{"compound": "copper selenate", "space_group": "C2/c, no. 15", "system": "Ta substituting for Se (Ta(Se)), substituted fraction x = 1/6", "method": "PBEsol+U", "remark": "doubtful: the moment doesn't fit the electron count, so bands are partly filled on this k-mesh", "total magnetization of the cell [μB]": 3.473, "maximum spin magnetic moment on a single atom [μB]": 0.622}
{"compound": "BrCa4IN2", "space_group": "R-3m, no. 166", "system": "(11-20) facet, 5.6 Å slab", "method": "rev-vdW-DF2", "remark": "doubtful: it includes the strain energy of another functional's geometry", "surface energy γ [J m-2]": 0.94}
{"compound": "Al2CuMo5", "space_group": "P-4m2, no. 115", "method": "HSE06", "N(E) within ~0.4 eV of EF [states/eV per atom]": 0.430}
{"compound": "TaRhSi", "space_group": "Pnma", "system": "Ag substituting for Rh, 12.5% Ag", "method": "r2SCAN", "a-axis length [Å]": 6.401, "length of lattice vector b [Å]": 3.743, "cell length c [Å]": 7.342, "mean dopant–neighbour distance over the 4 closest atoms [Å]": 2.486, "relative change in volume per atom [%]": 0.947}
{"compound": "F2MnO", "space_group": "P2_1/c, no. 14", "method": "PBEsol", "volume [Å³/atom]": 12.3}
{"compound": "C2SiV", "space_group": "P3m1, no. 156", "system": "neutral vacant C site (Va(C)) (site 1 of 6), vs. pure elements, 48 atoms/cell", "method": "r2SCAN", "formation enthalpy [eV]": 1.42}
{"compound": "Cs2F6KNi", "space_group": "Fm-3m, no. 225", "system": "Rb substituting for Cs (Rb(Cs)), substituted fraction x = 1/8", "method": "AM05", "N(E) within ~0.4 eV of EF [states/eV per atom]": 0.342, "spin polarisation near the Fermi level [%]": 63.03, "total magnetization of the cell [μB]": 4.016, "maximum spin magnetic moment on a single atom [μB]": 0.774}
{"compound": "CaPt2Y", "space_group": "P4/mmm, no. 123", "method": "WC", "calculated band gap [eV]": 0.00}
{"compound": "Y5Sb3", "space_group": "P63/mcm", "system": "As substituting for Sb, 1 in 12", "method": "PBEsol", "substitution energy E_sub [eV]": -0.23}
{"compound": "HfMg2N6Zr3", "space_group": "C2/m, no. 12", "system": "(010) facet, 14.3 Å slab", "method": "r2SCAN", "N(E) within ~0.2 eV of EF [states/eV per atom]": 0.325}
{"compound": "CaGa2Pt", "space_group": "Cmcm, no. 63", "system": "(001) facet, 10.4 Å slab", "method": "PET-OMAD-S (machine-learned potential)", "surface energy γ [J m-2]": 1.10}
{"compound": "Cl5NiRb2", "space_group": "I4mm, no. 107", "method": "r2SCAN", "maximum spin magnetic moment on a single atom [μB]": 0.853}